Simulation summary

Calculations on the recoil ejection of H from the surface of Si(100)-(2×1), with one OH and one H on each dimer, and every OH on the same side of the row (kick along the outward normal to the H atom, which has 1 H-Si bond to the surface and lies 0.64 Å below the highest atom, 1.18 nm² cell at 0 K, one trajectory after a recoil of 3.692 eV) with r2SCAN molecular dynamics yield a normal kinetic energy of the H atom at 2.14 fs of 2.61 eV, a normal kinetic energy of the H atom at 4.92 fs of 1.23 eV, a normal kinetic energy of the H atom at 9.04 fs of 0.55 eV and a normal kinetic energy of the H atom at 14.85 fs of 0.28 eV.